Simulation summary

Compound, Case, Functional, Remark, Result
"HfCp(NMe2)3 adsorbed on fluorinated β-Ga2O3(010), with 2.9 terminal F and 8.7 bridging F per nm²", "molecular adsorbate, areal density 0.73 nm⁻²", r2SCAN+rVV10, "not checked against measurements; the surface is metastable, as it has a lower form", adsorption energy (negative if bound) -3.35 eV
H₂O on the fully Ge–H terminated Ge(111) surface, "molecular adsorbate, areal density 0.80 nm⁻²", RPBE-D3//r2SCAN+rVV10, not checked against measurements, adsorption energy (negative if bound) -0.10 eV
SiF₂/(2×2)-O/Ru(0001) with a quarter monolayer of hcp-site O, "molecular adsorbate, areal density 0.99 nm⁻²", r2SCAN+rVV10, not checked against measurements; a bond of the surface opens, adsorption energy (negative if bound) -3.30 eV
"adsorbed N₂ on TMS-capped α-cristobalite SiO₂(101), 2.4 O-TMS/nm² and 2.4 OH/nm²", "molecular adsorbate, areal density 0.61 nm⁻²", ωB97M-V//r2SCAN+rVV10, not checked against measurements; one of several forms of this termination, adsorption energy (negative if bound) -0.21 eV
Si₂Cl₆(ads) on CoSi(100) with Co/Si termination, -, rev-vdW-DF2, "this method missed its lab check; some starts fell apart, so it may be short-lived", "adsorption energy (negative if bound) -1.74 eV; formation energy (against HCl(g), SiH4(g) and H2(g)) -6.49 eV"
CH2 adsorbed on amorphous HfO2 with 6.7 OH per nm², "coverage 0.84 per nm², intact", r2SCAN+rVV10, "not checked against measurements; one small patch, and a learned potential made the glass; at best metastable, as a reacted form is lower in r2SCAN+rVV10; a bond of the surface opens", adsorption energy (negative if bound) -2.43 eV
"atomic H adsorbed on Co(0001), with a full layer of H in fcc hollows", adsorbate loading of 1.19 per nm², r2SCAN+rVV10, not checked against measurements, adsorption energy (negative if bound) -1.96 eV; adsorption energy (against half a free H2 molecule) 0.38 eV
acetic acid adsorbed on bare α-MoO3(010), "coverage 0.77 per nm², intact", ωB97M-V//r2SCAN+rVV10, -, adsorption energy (negative if bound) -0.52 eV
"CO₂ adsorbed on the clean, buckled-dimer Si(100)-p(2×2) surface", "molecular adsorbate, areal density 0.85 nm⁻²", HSE06-D3//r2SCAN+rVV10, the same calculation in r2SCAN+rVV10 missed its lab check, adsorption energy (negative if bound) -1.10 eV
"F(ads) on bare Ag(111), atomic adsorption", adsorbate loading of 0.87 per nm², RPBE, the same calculation in r2SCAN+rVV10 missed its lab check, adsorption energy (negative if bound) -3.40 eV; adsorption energy (against half a free F2 molecule) -2.42 eV
NO on the (0001) face of β-Si₃N₄ with surface densities of 6.0 nm⁻² F and 6.0 nm⁻² NH, "molecular adsorbate, areal density 0.67 nm⁻²", r2SCAN+rVV10, not checked against measurements, adsorption energy (negative if bound) -0.21 eV
SiCl₄ adsorbed on hydroxylated hexagonal La₂O₃(0001) with 10.0 OH per nm², "molecular adsorbate, areal density 0.83 nm⁻²", rev-vdW-DF2//r2SCAN+rVV10, "not checked against measurements; one of several forms of this termination; the surface is metastable, as it has a lower form; at best metastable, as a reacted form is lower in r2SCAN+rVV10; a bond of the surface opens", adsorption energy (negative if bound) -2.28 eV
MoO₂Cl₂(ads) on freestanding ML-WS₂, "molecular adsorbate, areal density 0.72 nm⁻²", rev-vdW-DF2//r2SCAN+rVV10, not checked against measurements, adsorption energy (negative if bound) -0.38 eV
CH₃C(CH₃)O/Rh(111), -, optB88-vdW//rev-vdW-DF2, the same calculation in rev-vdW-DF2 missed its lab check, "adsorption energy (negative if bound) -0.93 eV; formation energy (against CH4(g), H2O(g) and H2(g)) 1.88 eV"
"H₂Se/CoSi₂(111) adsorption system, bare substrate with Si-Co-Si trilayer termination", "molecular adsorbate, areal density 0.91 nm⁻²", r2SCAN+rVV10, "not checked against measurements; at best metastable, as a reacted form is lower in r2SCAN+rVV10", adsorption energy (negative if bound) -0.90 eV
BH3 adsorbed on Mo(111), -, RPBE//rev-vdW-DF2, the same calculation in rev-vdW-DF2 missed its lab check, adsorption energy (negative if bound) -2.29 eV